At the r2SCAN+rVV10 level, PaGeSe [I4/mmm] (remark: the magnetic order is undecided) shows a net magnetization of 0.1 μB/atom.
According to r2SCAN, SrCa2V2O8 [R-3] has a formation energy of -3.1 eV/atom.
According to VASP (PBEsol, Makov-Payne), fourfold vacancy in HfO2, 5 nm on 3.5 nm of SiO2 has a binding energy of 0.000 eV, a memory window of 3.07 V, a base-10 logarithm of the retention time t_ret in s of 9.85 and a log10 of the erase time in seconds of -0.856.
At the PBE level, La2AlGe [I-4m2] shows an atomic volume of 28 A^3/atom.
According to HSE06, Tl2Sn2S5 [C2/c] has a computed lowest direct bandgap of 2.20 eV. When it is measured, the band gap is 1.17 eV.
According to r2SCAN, the (101) facet of CaPdH [P4/mmm] has a WF of 3.2 eV.
According to r2SCAN, the (111) facet of Au [Fm-3m] has a WF of 5.2 eV. In experiments on it, the work function is 5.3 eV (single crystal, (111) face).
At the r2SCAN level, K3VO4 [P2_13] shows a net magnetization of 0.0 μB/atom.
At the r2SCAN level, Tb2AlC2H [R-3m] shows an atomic volume of 14 A^3/atom.
According to r2SCAN+rVV10, AgBaN [I4/mmm] has a mass density of 6.31 g/cm^3, a formation energy ΔE_cp relative to the most competing phases of 167 meV/atom, an E_coh per atom of 3.73 eV/atom and a density of states at the Fermi energy of 0.08 per eV per atom.
According to r2SCAN, SrTa2O6 [P-31m] has a mass density of 6.98 g/cm^3, a formation energy ΔE_cp relative to the most competing phases of 35 meV/atom and an E_coh per atom of 7.09 eV/atom.
According to r2SCAN+rVV10, the (210) facet of LaRhSi [P2_13] has a surface formation energy of 1.5 J/m2.
At the PBE level, Sr2ScSn2 [Cmmm] shows an atomic volume of 33 A^3/atom.
According to VASP (PBEsol with hybrid band edges), GeSi:Ga (50% Si, N_Ga = 10^20 cm⁻³, T_growth = 700 °C) has a decimal logarithm of the hole number density per cubic centimetre of 20.00, a log10 of the compensating charge concentration in cm⁻³ of 14.79, a log₁₀ of the solute saturation concentration in cm⁻³ of 19.88 and a thermodynamic supersaturation of 0.0525 eV.
According to r2SCAN+rVV10, 1T-LiTiS2 [P-3m1] has a mass density of 3.11 g/cm^3, a formation energy ΔE_cp relative to the most competing phases of -37 meV/atom, an E_coh per atom of 4.82 eV/atom and a density of states at the Fermi energy of 0.33 per eV per atom.
At the r2SCAN level, Th2Ge [I4/mcm] shows an atomic volume of 28 A^3/atom.
At the r2SCAN level, Cs2Ag2SnS4 [P2/c] shows a formation energy of -0.8 eV/atom.
According to r2SCAN+U, a Vac_O[0] center in PbSb2O6-type MnSb2O6 has a total magnetic moment change ΔM upon vacancy formation of 0.00 Bohr magnetons.
At the r2SCAN+rVV10 level, the (0001) facet of 1T-GeI2 shows a CBM depth below vacuum (semi-local functional) of 3.56 eV and a semilocal ionization energy of 5.67 eV.
At the PBE level, CsPt [P6_3/mmc] shows a formation energy of 0.0 eV/atom.
According to PBE, ThCr2Si2-type BaRu2As2 has a formation energy of -0.7 eV/atom.
At the r2SCAN level, Hf2O [P-3m1] shows an atomic volume of 15 A^3/atom.
At the r2SCAN+U level, rhombohedral double perovskite La2NiMnO6 shows a formation energy of -2.8 eV/atom.
At the r2SCAN level, MgPoO3 [R-3] shows a net magnetization of 0.0 μB/atom.